Formula; Symmetry; Case; Theory; Remark; Result
fully strained Al₀.₂₅Ga₀.₇₅N epilayer on GaN(0001); -; "N atom (bonded to 4 Ga at 1.91 to 1.99 Å; 2.3 Å from the defect's centre; 1.6 Å into the GaN from the interface at the Ga face (0001) of GaN) at interstitial H (charge -1; 2.9 Å into the GaN from the interface at the Ga face (0001) of GaN) in a stack"; r2SCAN ΔSCF on HSE06 geometries; "atoms' shifts narrowly missed their lab check; one small model of the interface; the alloy is an ordered stand-in"; change in the same atom's N 1s binding energy on introducing the defect -0.57 eV
the reaction Ru(Cp)* + H* → Ru* + CpH* on Al/Ru-terminated RuAl(110); -; -; r2SCAN+rVV10//rev-vdW-DF2; "this method puts whole depositions too far uphill; the slab's lower magnetic state isn't used"; surface reaction energy ΔE, each adsorbate in its own cell 1.42 eV
InP (indium monophosphide); F-43m; phosphorus vacancy in the core of the 90° P-core Shockley partial, Burgers vector 1/6⟨112⟩, line along ⟨110⟩, glide plane (111), core structure: glide set, with the double-period reconstruction, one defect per 16.7 Å of line; r2SCAN meta-GGA; "not checked against measurements; a neighbour fills the vacancy at the core or in the bulk"; +1/-1 charge-state transition energy in the bulk crystal, away from the dislocation, referenced to the bulk valence band edge 0.76 eV
reaction Rh(acac)(cod)* → Rh(cyclo[CH2CH2CHCHCH2CHCHCH])(acac)* + H* on Rh(111) precovered with 7.6 O per nm²; -; 1.57 nm² cell, acac: acetylacetonate, cod: 1,5-cyclooctadiene; harmonic transition-state theory on optB88-vdW//rev-vdW-DF2; "the same calculation in rev-vdW-DF2 missed its lab check on clean surfaces' barriers; the layer has a lower arrangement that the search missed; the layer rearranges into a higher form than its reference, and a lower one may exist; the search may have missed a lower arrangement of the layer; may be too fast, as any rise to the separated fragments isn't counted"; log₁₀ of the reaction probability per gas-surface collision at 300 °C, without blocking by the layer -3.8
LiNbO3-type lithium metatantalate; -; Fe atom occupying a Li lattice site; r2SCAN meta-GGA; -; "net atomic charge of Fe from Bader analysis, defect charge state +4 1.98 e; net atomic charge of Fe from Bader analysis, defect charge state +2 1.87 e; net atomic charge of Fe from Bader analysis, defect charge state +1 1.50 e; net atomic charge of Fe from Bader analysis, defect charge state 0 1.20 e; net atomic charge of Fe from Bader analysis, defect charge state -1 1.04 e"
diffusion of subsurface N toward the Al-terminated Al₃Ta(110) surface; -; 4.3 N/nm² adlayer (3 per cell), initial state: weakest-bound atom at its most stable site up to 2.15 Å deep, final state: at its most stable surface site, others adsorbed throughout; BEEF-vdW + harmonic transition-state theory on rescaled rev-vdW-DF2 geometries and vibrations; not checked against measurements; "log₁₀ rate constant (s⁻¹) at 200 °C 2.4; log₁₀ rate constant (s⁻¹) at 300 °C 4.3; log₁₀ rate constant (s⁻¹) at 400 °C 5.6"
the gas-phase ligand exchange TaHI4 + BH3 → TaH2I3 + BH2I; -; -; ωB97X-D3(BJ); -; "length of the first reactant's tantalum–iodine bond undergoing reaction 2.59 angstrom; Ta–I Mayer bond order in the first reactant (reacting bond) 1.26; Hirshfeld stockholder charge of the first reactant's tantalum atom 0.34 e; reacting B-H bond distance in reactant 2 1.20 angstrom; MBO of the reacting B–H bond in reactant 2 0.98; boron partial charge in reactant 2 (Hirshfeld scheme) 0.18 e"
amorphous 5:1:6 indium-gallium-zinc oxide; -; "Zn atom (with a share of the trapped electrons; neighbours O at 1.96, 2.04 and 2.07 Å; nearest metal Zn at 2.36 Å; 3.18 Å from the defect) at interstitial H (charge -1; as a hydroxyl; nearest metals Zn at 2.3 Å, In at 2.5 Å, Ga at 2.8 Å, In at 3.0 Å and Zn at 3.2 Å)"; LAK on r2SCAN geometries; "such values missed their lab check; a learned potential made the glass; it may ionize in a larger cell; metals trap two of the electrons, and in HSE06 such forms are almost never as stable as charge +1; includes a lasting rearrangement of the glass"; "⁶⁷Zn quadrupole coupling constant (C_Q) -20.4 MHz; EFG asymmetry parameter η 0.52"
MgZnO2 (Pmc21) with Sb on 3.12% of the Zn sites (6.6×10²⁰ cm⁻³); -; ordered alloy, periodic array of neutral dopants, at the undoped r2SCAN lattice, site symmetry m, no spin-orbit coupling; TASK on r2SCAN geometries; "not checked against measurements; another form is close in energy, and other methods may prefer it"; "Fermi energy measured from the bottom of the conduction band for rigid filling of the undoped host bands with as many electrons 0.687 eV; g(E_F) of the undoped host in the rigid-band model at equal electron concentration 1.6e+21 per eV per cm³"
the reactant complex of the gas-phase ligand exchange MoH2(EtCp)2 + Zn(C2H5)2 → MoH(C2H5)(EtCp)2 + ZnH(C2H5); -; singlet; ωB97X-D3(BJ); -; "ΔS with respect to the free reactants at 298 K and 1 bar -211.4 J/(mol K); length of the additional Mo-Zn bond between the two reactants 3.01 angstrom; Mayer bond order for the additional inter-reactant Mo-Zn bond 0.23; length of the additional H-Zn bond between the two reactants 2.07 angstrom; Mayer bond order for the additional inter-reactant H-Zn bond 0.12; Hirshfeld charge of the first reactant fragment 0.25 e"
interstitial H in amorphous In-Ta-O with an In/Ta atomic ratio of 5/1; -; mean of the values at the individual sites; HSE06 hybrid DFT; "a learned potential made the glass; not checked against measurements; leaves out levels buried in the valence band, so may be too shallow; some of its traps are shallow in r2SCAN, and may ionise in a larger cell"; E_KS − E_CBM of the filled defect level, charge -1, hydroxyl plus two trapped electrons -0.96 eV
TiO₂(110) (rutile, clean surface); -; "C atom (in C3H9Si; bonded to 3 H and Si; C-Si 1.86 Å; one of 2 alike) of reacted SiMe3Cl (split into C3H9Si (on O) and Cl (on Ti)), adsorbate coverage of 0.87 per nm²"; PBEsol ΔSCF on r2SCAN+rVV10 geometries; "not checked against measurements; other products may be lower"; C 1s binding energy shift relative to C bonded to 3 H and one Si in gas-phase SiMe3Cl -1.03 eV
cubic gallium monophosphide; -; Cd atom occupying a Ga lattice site neighboring a Si atom occupying a Ga lattice site, lowest-energy configuration for each charge state; r2SCAN meta-GGA; not checked against measurements; "V_rel (q = 0) 5.1 Å³; min. slope of formation energy vs. (001) biaxial tensile strain across orientational variants of the defect, charge 0 -39 meV/%; largest (most positive or least negative) strain derivative of the formation energy among defect orientations, (001) biaxial tension, q = 0 -28 meV/%; lowest slope of formation energy vs. tensile strain among defect orientations, uniaxial stress along [110], charge 0 -21 meV/%; highest slope of formation energy vs. tensile strain among defect orientations, uniaxial stress along [110], charge 0 -13 meV/%"
aqueous [Ir(C6H5N3)(OH)(H2O)4]²⁺; -; "octahedral, singlet, ligand bound by 1 ring N, protonated at ring N; ligand, in any protonation state: benzotriazole"; ωB97M-V/SMD//B3LYP-D4 with 12 explicit outer waters; -; net intrinsic atomic orbital charge of the outer-sphere water molecules 0.56 e
La/P co-doped tetragonal HfO₂ (P42/nmc) with 3.12% La and 3.12% P on the cation sites; -; stress-free, Hf₃₀LaPO₆₄ SQS supercell, one configuration; r2SCAN+rVV10; "not checked against measurements; the tetragonal cell is distorted, and is tetragonal only on average"; "bulk modulus (Voigt–Reuss–Hill average) 186 GPa; arithmetic mean of the Voigt and Reuss shear moduli 47 GPa"
reaction in water in which H₂O₂ oxidizes the Si–H bond of Si(SiH₃)₃–H (a molecular model of silicon); -; explicit solvation by 4 extra waters, 1 molar etchant, oxidation in more than one elementary step; ωB97M-V/SMD//B3LYP-D4; this method missed its lab check; "gas-phase ΔE_el part of the activation Gibbs energy at 25 °C 101.9 kJ mol⁻¹; continuum solvation correction ΔΔG_solv to the free-energy barrier at 25 °C -2.7 kJ mol⁻¹; vibrational zero-point term in the activation Gibbs energy at T = 25 °C -4.3 kJ mol⁻¹; thermal enthalpy term ΔH‡_therm of the Gibbs energy of activation at 25 °C 1.1 kJ mol⁻¹; activation entropy term −TΔS‡ at 25 °C 49.8 kJ mol⁻¹"
gaseous Ru(C6H6)(chd); -; name: (benzene)(1,3-cyclohexadiene)ruthenium; binary-encounter-Bethe (BEB) theory on G0W0 levels//ωB97X-D3(BJ); not checked against measurements; "peak total electron-impact ionisation cross-section 39.3 Å²; electron impact energy at maximum σ_ion 70 eV"
gas-phase ligand exchange between NbHF₄ and SiH₄ to form NbH₂F₃ and SiH₃F; -; -; transition-state theory with Eckart tunneling on CCSD(T)//ωB97X-D3(BJ); "not checked against measurements; its basis overbinds saddles with such heavy atoms, so the barrier is probably too low"; "log10(k_∞/cm³ molecule⁻¹ s⁻¹) at 100 °C -23.7; log10(k_∞/cm³ molecule⁻¹ s⁻¹) at 200 °C -21.5; log10(k_∞/cm³ molecule⁻¹ s⁻¹) at 300 °C -20.0; log10(k_∞/cm³ molecule⁻¹ s⁻¹) at 400 °C -19.0"
O vacancy in an m-ZrO₂(010) stack contacted on both sides by TiN(001) electrodes; -; interface #1, 7.2 Å from the electrode's outermost atomic layer, in the monoclinic phase of ZrO₂, CN = 3 (Zr), 9.2×10¹³/cm²; LAK; "one site in one model; includes a wider rearrangement of the stack; not checked against measurements"; scavenging energy to move this site's O into the electrode (negative if favourable) (on an inner site of the electrode's N in its middle plane, which is pushed towards the interface or into it) 7.44 eV
amorphous indium-gallium oxide (1:1 In:Ga); -; "O atom (bonded to 1 In and 2 Ga; 2.68 Å from the defect) at an O vacancy holding one H (charge -1; as H on metal; the missing O was bonded to 1 In and 3 Ga; nearest metals In at 1.5 Å, Ga at 1.7 Å, Ga at 2.1 Å, Ga at 2.7 Å and Ga at 3.0 Å)"; HSE06 on r2SCAN geometries; "such values missed their lab check; a learned potential made the glass; metals trap two of the electrons, and in HSE06 such forms are almost never as stable as charge +1; includes a lasting rearrangement of the glass"; nuclear quadrupole coupling constant C_Q of ¹⁷O 5.21 MHz
a-HfO₂, initially bare, with O swapped for 2 F at 5.0 nm⁻²; -; recoil ejection of HfF5 from the surface, outward normal recoil on the HfF₅ moiety as a whole, bridging ligands shared with neighbours included, surface coordination 1 Hf-F/4 F-Hf, Hf 1.87 Å down from the highest atom, 1.19 nm² surface cell, 0 K, 13.05 eV, one trajectory; r2SCAN molecular dynamics; a learned potential made the glass; "outward normal displacement Δz of HfF₅ at 17.03 fs 0.50 angstrom; outward normal displacement Δz of HfF₅ at 38.03 fs 1.05 angstrom; outward normal displacement Δz of HfF₅ at 59.03 fs 1.53 angstrom; outward normal displacement Δz of HfF₅ at 82.43 fs 2.04 angstrom; outward normal displacement Δz of HfF₅ at 106.57 fs 2.53 angstrom; outward normal displacement Δz of HfF₅ at 130.6 fs 3.00 angstrom"
clean TiN(100) slab; -; "C atom (bonded to 3 H and N; one of 8 alike) of intact adsorbed Hf(NMe2)4, adsorbate coverage of 0.86 per nm²"; RPBE ΔSCF on r2SCAN+rVV10 geometries; "not checked against measurements; the hole is probably overscreened in this small cell"; core-level C 1s binding-energy shift (relative to C bonded to 3 H and N in gaseous Hf(NMe2)4, a mean over 8 such atoms, after adding the adsorbate-free surface's work function) -1.67 eV
excess hydrogen atom in a-W₄N; -; 1 cell, minimum-energy site, neighbor distances d(W) = 1.88, 1.94, 1.96 Å, excl. ZPE; PBEsol on rescaled r2SCAN geometries; "not checked against measurements; a learned potential made the glass"; absorption energy per atom at the most stable site relative to H₂ gas -0.45 eV
OOH* on Ru(0001) at an EtCp precoverage of 1.9 nm⁻²; -; simulation cell of 1.59 nm² in the surface plane; optB88-vdW//rev-vdW-DF2; "the same calculation in rev-vdW-DF2 missed its lab check on clean surfaces; an adsorbed state may be short-lived"; ΔE_f [H₂O(g)/H₂(g) reference] 2.53 eV
the gas-phase reaction MoO2Br2 + SiH3OSiOSiH3 → MoO2(SiBr(OSiH3)2)Br; -; "second reactant: a molecular model of a twofold Si, which is a silylene; surface modeled: silica"; ωB97M-V//ωB97X-D3(BJ); "not checked against measurements; a species has a lower, rearranged form"; "molar Gibbs energy change on reaction at 300 °C and a pressure of 1 bar -16.7 kJ mol⁻¹; molar Gibbs energy change on reaction at 400 °C and a pressure of 1 bar 2.0 kJ mol⁻¹"
MoCl₅* → MoCl₄* + Cl* on Mo(321) with 7.2 × 10¹⁴ Cl atoms/cm² present beforehand; -; simulation cell of 1.11 nm² in the surface plane; RPBE//rev-vdW-DF2; "the layer rearranges into a higher form than its reference, and a lower one may exist; an adsorbed state may be short-lived; it may split as it lands; the barrier may be too high, as the path starts above the reactants' lowest state; no saddle was found on the path"; peak energy of the proposed pathway relative to the adsorbed products at infinite separation 1.96 eV
dissociation of SiH₄* into SiH₃* and H* on the Si-terminated NiSi₂(111) surface precovered with 15.6 Si atoms/nm²; -; simulation cell of 1.15 nm² in the surface plane; rev-vdW-DF2; -; "transition-state Si–H bond length for the bond being broken 1.77 angstrom; ν_imag of the transition state (magnitude, slab frozen) 547 1/cm; net adsorbate charge at the transition state from Bader analysis -0.24 e; ZPE correction to the forward barrier -0.09 eV"
a-Si₃N₄ with 4.3 NH₂/nm² and 4.3 NH/nm²; -; "C atom (in a molecule with no bond to the surface; bonded to N and 2 C) of intact adsorbed aniline, adsorbate coverage of 0.86 per nm²"; r2SCAN ΔSCF on r2SCAN+rVV10 geometries; "its lab check passed, but had no case like this; one small patch, and a learned potential made the glass; the surface is metastable, as it has a lower form"; C 1s binding energy (referenced to the vacuum level of the adsorbate-free surface, calibrated to one measured line) 289.89 eV
ordered Ga₀.₅Al₀.₅Sb; P-4m2; As atom occupying an Al lattice site, atomically ordered alloy; DD-RSH-CAM; spin-orbit coupling matters here, and is left out; "(+1/0) charge transition level above the VBM 0.60 eV; (+1/0) charge transition level below the CBM 0.56 eV"
pristine Ir(111); -; "band of the C-C stretch of CH bonded to two C and Ir (mixed with the bend of CH bonded to two C and Ir; the 2nd highest in wavenumber of 3 such; one mode per cell) at the reacting site after the step RuCp2 → Ru(C5H5)* + C5H5*, lateral cell size 1.0 nm²"; r2SCAN+rVV10; "not checked against measurements; the product may have lower forms"; infrared intensity per cell for polarization perpendicular to the surface 0.0 km/mol
amorphous indium-gallium oxide (1:5 In:Ga); -; "In atom (bonded to 6 O; 2.56 Å from the defect) at interstitial H (charge -1; as a hydroxyl; nearest metals Ga at 2.2 Å, In at 2.6 Å, Ga at 2.8 Å, Ga at 2.8 Å and Ga at 3.1 Å)"; r2SCAN meta-GGA; "such values missed their lab check, which had only other elements; a learned potential made the glass; metals trap two of the electrons, and in HSE06 such forms are almost never as stable as charge +1; includes a lasting rearrangement of the glass; the sign means little, as η is near 1"; "¹¹⁵In NMR quadrupolar coupling parameter C_Q -112 MHz; EFG asymmetry parameter η 0.99"
amorphous In-Ga oxide (In:Ga = 1:2); -; Ga atom (bonded to 4 O at 1.78 to 1.93 Å), defect-free, quenched sample 6; r2SCAN meta-GGA; "such values missed their lab check; a learned potential made the glass"; "C_Q(⁷¹Ga) 18.3 MHz; EFG asymmetry parameter η 0.81"